Computed values

Formula & Symmetry & Method & Remark & ΔH$_{mix}$ relative to Ga$_2$SSe$_2$ (I41md) and Al$_2$SSe$_2$ (I41md) [meV/atom] \\
\hline
AlGaSSe$_2$ & Cc, monoclinic & PBEsol+D3(BJ) & doubtful: it includes the strain energy of another functional's geometry & 3.171 \\